Simulation summary

compound; symmetry; theory; result
Fe3CrO6; Cm; r²SCAN+U; "volumetric mass density 4.77 g cm⁻³; decomposition energy (negative if stable) 67 meV/atom"
Nb₈Sb; R3̄, No. 148; GGA-PBE; "volumetric mass density 8.65 g cm⁻³; decomposition energy (negative if stable) 63 meV/atom; E_coh 6.58 eV atom⁻¹; density of states at the Fermi level 1.05 per eV per atom"
zirconium diiodide; R3m, No. 160; r²SCAN+rVV10; "volumetric mass density 6.18 g cm⁻³; decomposition energy (negative if stable) 24 meV/atom; E_coh 3.99 eV atom⁻¹"
RuTlF₆; R3̄, No. 148; r²SCAN+rVV10; "volumetric mass density 5.91 g cm⁻³; decomposition energy (negative if stable) -71 meV/atom; E_coh 3.89 eV atom⁻¹"